Simulation summary

## NiPdGe2 [Pmn21], 2 + 2 superlattice
DFT-PBE results
mean separation ⟨d⟩ between palladium and its 10 closest neighbors: 2.736 Å